We ran B2GP-PLYP-D3(BJ)//ωB97X-D3(BJ) on gaseous Si(O)HBr (name: bromohydridooxosilicon) (remark: the ion is at best metastable) and found that its ionization energy (adiabatic) is 10.54 eV.
We ran DFT-r2SCAN on cleavage fracture on (010) planes in nickel monosilicide [Pnma] (MnP structure, setting with c > a > b, interlayer spacing 1.67 Å at the cut, mixed Ni–Si termination on both surfaces) and found that its tensile stress across the cleavage plane when rigidly opened by 0.15 Å is 16.1 GPa, its tensile stress across the cleavage plane when rigidly opened by 0.3 Å is 26.0 GPa, its tensile stress across the cleavage plane when rigidly opened by 0.45 Å is 30.6 GPa, its tensile stress across the cleavage plane when rigidly opened by 0.6 Å is 31.9 GPa, its tensile stress across the cleavage plane when rigidly opened by 0.8 Å is 29.1 GPa and its tensile stress across the cleavage plane when rigidly opened by 1.05 Å is 23.5 GPa.
When a pair of neutral Cl and Sb atoms in vacuum (lowest state found, referenced to the free atoms) is calculated with scalar-relativistic r2SCAN (remark: not checked against measurements), the interatomic potential at 0.25 Å is 9075.6 eV, the interatomic potential at 0.3 Å is 6062.2 eV, the interatomic potential at 0.35 Å is 4122.9 eV, the interatomic potential at 0.4 Å is 2893.8 eV, the interatomic potential at 0.45 Å is 2101.1 eV and the interatomic potential at 0.5 Å is 1570.3 eV.
We ran r2SCAN ΔSCF on r2SCAN+rVV10 geometries on a Cl atom (in ClMoO2; bonded to Mo, and to Pd of the surface) of the adsorbed product of the step MoO2Cl2 → MoO2Cl* + Cl* on pristine Pd(111) (adsorption density 0.95 nm⁻²) (remark: its lab check passed, but had no case like this; the product may have lower forms) and found that its binding energy of the Cl 2p3/2 photoemission line (zero at the Fermi level, calibrated using one measured line) is 198.43 eV.
When Lu on Si's site paired with one Si vacancy in LuSi [Cmcm] is calculated with DFT-r2SCAN (remark: not checked against measurements), the ΔV_m along a is 19.6 Å3, the effective attempt frequency ν* from the Vineyard formula, a direction is 4.0 THz and the modulus of the transition state's imaginary vibrational frequency for the jump along the a axis is 1.7 THz.
We ran RPBE on rescaled r2SCAN geometries on a freestanding [100]-oriented nanowire, 1.21 nm in diameter, of titanium disilicide [Fddd] (axes chosen so that a < b < c, 39-atom Ti13Si26 repeat unit, axial transport at 300 K) (remark: not checked against measurements; partly reconstructed from the ideal cut) and found that its ballistic conductance is 5.32 G₀, its ballistic conductance per unit area is 0.354 ×10¹⁵ S/m², its (G_bal/A)/(G_bal/A)_bulk is 0.536 and its conductivity relative to bulk at the same constant relaxation time is 0.192.
When an O atom (bonded to 3 In and 1 Zn; 3.96 Å from the defect) at an O vacancy holding two H (charge +2; as one H on metal and a hydroxyl; the missing O was bonded to 2 In, 1 Ga and 1 Zn; nearest metals In at 1.6 Å, Ga at 2.4 Å, In at 2.5 Å, Zn at 2.8 Å and In at 3.7 Å) in non-crystalline In–Ga–Zn oxide with [In]:[Ga]:[Zn] = 4:1:1 is calculated with DFT-r2SCAN (remark: such values missed their lab check; a learned potential made the glass), the oxygen-17 quadrupolar coupling C_Q is 1.46 MHz and the electric-field-gradient (EFG) asymmetry η is 0.23.
We ran DFT-r2SCAN on an O atom (bonded to 2 In and 2 Zn at 1.92 to 2.21 Å) in reduced-density amorphous InGaZnO4 (ρ = 5.24 g cm⁻³) (defect-free quenched configuration #2) (remark: such values missed their lab check; a learned potential made the glass) and found that its oxygen-17 quadrupolar coupling C_Q is -1.87 MHz and its electric-field-gradient (EFG) asymmetry η is 0.72.
When HF attack on an InCl2(H2O)-PH2 cluster representing InP with In–P bond rupture in aqueous medium (with 3 extra explicit water molecules and 1 M etchant, route where the new group first attaches to the metal) is calculated with LC-ωPBE-D3(BJ)/SMD//B3LYP-D4 (remark: this method missed its lab check; includes the metal's uptake of water; the metal may hold too few waters), the G(product complex) − G(separated reactants) at 25 °C is 2.5 kJ/mol.
When the gas-phase reaction InHMe2 → InHMe + Me is calculated with a collision-limit estimate on PBE0-D3(BJ) (remark: not checked against measurements), the upper bound on log10(k∞/s⁻¹) at 200 °C is -10.6, the upper bound on log10(k∞/s⁻¹) at 300 °C is -5.6 and the upper bound on log10(k∞/s⁻¹) at 400 °C is -2.1.
We ran r2SCAN molecular dynamics on the N recoil in silicon nitride (β-Si3N4 structure type, one 17.2 eV recoil event along [0.03 -0.27 0.24 1] from a site on a threefold rotation axis with 3-fold silicon coordination, directed 41° away from a bonded neighbour, nitrogen atom 2.7 Å ahead lying 0.9 Å off the initial line of flight, 182-atom supercell at 0 K) and found that its t(E_pot,max) is 45.8 fs, its displacement of the primary knock-on atom from its lattice site at maximum potential energy is 2.16 Å, its minimum N–N pair separation r_min attained in the simulation box is 1.27 Å, its d_min(N–Si) reached in the cell is 1.36 Å and its minimum Si–Si pair separation r_min attained in the simulation box is 2.39 Å.
We ran rev-vdW-DF2 on an ordered monolayer of the thiol C11H24OS (R-SH → RS* + H*, R = 11-hydroxyundecyl, H* on a surface anion) on clean α-Al2O3(0001) surface (Γ = 3.41 molecules nm⁻², 2/cell) and found that its number of gauche dihedrals in the tail chains is 0 per cell, its ⟨N_bonds⟩ (molecule–surface) is 1 per molecule and its mean bond length between adsorbate S and surface Al is 2.23 Å.
We ran DFT-r2SCAN on aluminum [Fm-3m] (uniaxial deformation normal to the (110) planes, Poisson effect suppressed) and found that its spacing of the Al-Al neighbours stretched most by the load at 15% strain in tension is 3.243 Å.
When the gas-phase reaction Mo(CO)5(NCMe) → Mo(CO)4(NCMe) + CO (NCMe: acetonitrile) is calculated with ωB97M-V//PBE0-D3(BJ) (remark: this method missed its lab check), the bond dissociation enthalpy at 298 K is 143.6 kJ/mol, the ΔG_rxn at 298 K and 1 bar is 93 kJ/mol, the ΔG_rxn at 500 K and 1 bar is 58 kJ/mol and the ΔG_rxn at 700 K and 1 bar is 22 kJ/mol.
We ran ωB97M-V//r2SCAN+rVV10 on an inhibitor layer of methanethiol (bound by MeSH + OH* → CH3S* + H2O) on a-HfO2 (6.7 OH/nm²) (1.19 nm² surface unit cell) (remark: r2SCAN+rVV10 missed its lab check on layers' densities and losses; one patch of a glass that a learned potential made) and found that its ΔE per molecule added, θ = 0 → 0.8 nm⁻² is 0.08 eV, its ΔE per molecule added, θ = 0.8 → 1.7 nm⁻² is 0.10 eV, its ΔE per molecule added, θ = 1.7 → 2.5 nm⁻² is -0.10 eV, its ΔE per molecule added, θ = 2.5 → 3.3 nm⁻² is 0.31 eV and its ΔE per molecule added, θ = 3.3 → 4.2 nm⁻² is 0.61 eV.
We ran RPBE//rev-vdW-DF2 on Ir(CH2CHCH)(CO)3(ads) → Ir(CO)3(ads) + CH2CHCH(ads) on mixed-terminated (Al/Ir) IrAl(110) and found that its energy barrier for the surface reaction from the adsorbed initial state is 0.40 eV.
We ran DFT (LDA) on Sr-doped antipolar orthorhombic Pbca Hf0.5Zr0.5O2 with 9.38% Sr on the cation sites and 4.69% charge-compensating O vacancies on the O sites (relaxed lattice parameters and positions (zero stress), one Zr15Hf14Sr3O61 SQS, no configurational averaging) (remark: not checked against measurements) and found that its E − E_Pca2_1 is -27.3 meV per formula unit.
We ran transition-state theory on rev-vdW-DF2//r2SCAN+rVV10 on the reaction [C5H7O2]* + HfCl4 → Cl* + [C5H7O2]HfCl3* at a full inhibitor layer of acetylacetone (enol) (bound by Hacac → C5H7O2* + ½ H2; 2.7 per nm²) on bare W(110) surface (1.48 nm² supercell, gas pressure 10 Pa) (remark: not checked against measurements; a higher saddle may lie on the way; an unconfirmed saddle; the product can fall back, so it assumes a further step that takes 1 s; with estimated vibrations) and found that its log10 of the net rate per site in s⁻¹ at 150 °C, for this reaction in the absence of competing ones is -15.9, its log10 of the net rate per site in s⁻¹ at 250 °C, for this reaction in the absence of competing ones is -15.5 and its log10 of the net rate per site in s⁻¹ at 350 °C, for this reaction in the absence of competing ones is -15.2.
We ran DFT-r2SCAN on an O atom (bonded to 4 Zn; 2.96 Å from the defect) at interstitial H (charge -1; as a hydroxyl; nearest metals Zn at 2.4 Å, Zn at 2.4 Å, Zn at 2.6 Å, Zn at 2.8 Å and Zn at 2.9 Å) in amorphous oxide of In and Zn in the atomic ratio 1:5 (remark: not checked against measurements; a learned potential made the glass; it may ionize in a larger cell; metals trap two of the electrons, and in HSE06 such forms are almost never as stable as charge +1; includes a lasting rearrangement of the glass; without the cell's charged background, about 0.2 eV higher per unit of positive charge; with the core hole its sign may differ) and found that its initial-state O 1s core-level shift (CLS) from the mean O binding energy in the defect-free film is -0.10 eV and its initial-state contribution to the O 1s binding energy shift, referenced to the same atom with no defect present is 0.09 eV.
We ran r2SCAN+rVV10 on an O atom (bonded to H and C) of gaseous 2,2,2-trifluoroethanol (CF3CH2OH) (isolated gas-phase molecule) and found that its internuclear distance of the oxygen-hydrogen bond is 0.96 Å and its internuclear distance of the oxygen-carbon bond is 1.40 Å.
When the N_i–N_i complex in wurtzite aluminum nitride [P63mc] (charge +2, atom: Al with 5 N at 1.79 to 2.32 Å and 2 Al at 2.60 to 2.61 Å, 1.8 Å from the defect) is calculated with PBEsol ΔSCF on r2SCAN geometries (remark: such values missed their lab check, which had only other elements), the Al 2p core-level shift relative to the perfect crystal is 1.26 eV.
We ran DFT-PBEsol on diffusion of the Al self-interstitial along the Σ7 (321)[-111] symmetric tilt grain boundary in CsCl-type RuAl (remark: not checked against measurements; the defect's lowest form includes an antisite, and might come apart) and found that its E_seg relative to the same defect in bulk RuAl (negative = bound) is -4.23 eV.
When the fcc Cu(111) / Ca-terminated CrB-type CaSi(010) junction (bottom-up layer order, 6:2 surface-cell ratio, up to 1.9% applied strain, close-packed rows parallel) is calculated with RPBE (remark: the same calculation in r2SCAN missed its lab check; an idealized interface; a lower structure may exist), the interfacial work of adhesion, CaSi overlayer on Cu is 1.00 J m-2.
We ran DFT-r2SCAN on the H_i defect in tetragonal barium titanate (remark: the perfect host is probably unstable at 0 K) and found that its QTAIM charge of the H atom with the defect in the +1 charge state is 0.54 e.